Within r2SCAN+rVV10, C$_{17}$H$_{16}$N$_2$ [I4$_1$] is found to have an ab-plane effective electron mass of 24 m₀ and an electron effective mass along the c axis of 12 m₀.